* CuTi (Pm-3m), at the lattice parameters of CuZr: revPBE calculated band gap 0.0 eV
* ScAlO3 (R3c): GGA-PBEsol hole effective mass (harmonic mean over directions) 1.070 m₀
* L10 MnGa (P4/mmm), +1% biaxial strain in the (001) plane: MACE-MPA-0 (machine-learned potential) cell volume per atom 14 A^3/atom
* InGaS2 (P-6m2): PBE+D4 lowest zone-center optical phonon frequency (negative if imaginary) 43.27 1/cm
* CoInSn2 (P-6m2): MACE-MPA-0 (machine-learned potential) incompressibility 60 GPa
* β-silicon nitride, -3% [1-100] uniaxial strain, lateral dimensions fixed: GFN1-xTB (tight binding) m_e* 1.41 m₀ [experiment: Si3N4 (amorphous): electron mass = 0.5 m_e (film, approximate value)]
* SbAsF6 (Pm): PBEsol+D3(BJ) (remark: doubtful: it includes the strain energy of another functional's geometry) ΔE_f -2.2 eV per atom
* molybdenum trioxide (Cmcm), P = 2 GPa: rev-vdW-DF2 a 3.758 Å, lattice parameter b 13.74 Å, c-axis lattice parameter 3.747 Å, ρ 4.943 g/cm^3, average distance from each atom to its closest neighbor 1.800 Å, smallest first-neighbour distance of oxygen 1.679 Å [experiment: MoO3 (rhombic, Pnma) at ambient pressure: density = 4.7 g/cm³]
* Ag2YTe2F (Cmmm): GGA-PBEsol density of states within about 0.2 eV of the Fermi energy 0.222 states/eV per atom
* Ni3AgAl4 (Cmmm), -1.5% biaxial strain in the (001) plane: GGA-PBEsol (remark: doubtful) strain-induced change in total energy 3.138 meV/atom
* ordered In0.5Ga0.5Sb (P3m1), biaxially strained by +2% in the (0001) plane, cell otherwise fixed: SevenNet-0 (machine-learned potential) strain-induced change in total energy 6.498 meV/atom, half-trace of the in-plane stress tensor (compression negative) 1.513 GPa
* In3Ga2P2As3 (R3m), biaxially strained by +1% in the (0001) plane, cell otherwise fixed: r²SCAN (remark: doubtful: a control may not isolate what it is meant to, or may not be quite as described) smallest first-neighbour distance of gallium 2.455 Å
* HfSn3Se6S2, nanosheet, +0.75% in-plane biaxial strain: GGA-PBEsol calculated band gap 0.3 eV
* calcium nitride chloride (R-3m), [0001] axis strained uniaxially by -1%: GGA-PBEsol total (electronic + ionic) dielectric constant 13
* PbCdSeTe (R3m), [0001] axis strained uniaxially by -0.8%: GGA-PBEsol lowest zone-center optical phonon frequency (negative if imaginary) 61.58 1/cm
* GaAl2As3 (P3m1): GGA-PBEsol (remark: without LO-TO splitting) highest Γ-point phonon frequency 369 1/cm
* eta2-AlCu (C2/m), (100) biaxial strain, ε = -1.2%: GGA-PBE a 12.11 Å, lattice parameter b 4.052 Å, c-axis lattice parameter 6.843 Å, ρ 5.412 g/cm^3, average distance from each atom to its closest neighbor 2.462 Å, smallest first-neighbour distance of aluminum 2.413 Å [experiment: unstrained AlCu (η, C2/m): density = 5.31 g/cm³]
* ordered Sn0.5Ge0.5Se2 (I-4): GGA-PBE m_e* 0.28 m₀
* BaBrI (F-43m), at 2 GPa: GGA-PBEsol a 7.747 Å, ρ 4.916 g/cm^3, average distance from each atom to its closest neighbor 3.355 Å, smallest first-neighbour distance of iodine 3.355 Å, maximum first-shell I–neighbour separation r_max 3.355 Å, change in cell volume -6.701 % [experiment: BaBrI (Pnma): density = 5.2 g/cm³ (single crystal, Eu-doped)]
* YScAlN3 (P3m1), [1-100] axis strained uniaxially by -2.4%: DFT-LDA (remark: doubtful: the gap is so narrow that the bands may be crossed or inverted) calculated band gap 0.1 eV
* Tl3SbTe3 (R3m): GGA-PBEsol (remark: doubtful) ρ 7.956 g/cm^3, a 10.26 Å, c-axis lattice parameter 7.678 Å
* barium hydride chloride (P6_3/mmc): HSE03 calculated band gap 4.0 eV
* ZrSSe (P3m1): PBE0 calculated E_g (direct) 2.645 eV
* lead zirconate (Amm2), (001) biaxial strain, ε = -3%: HSE06@PBE calculated band gap 3.7 eV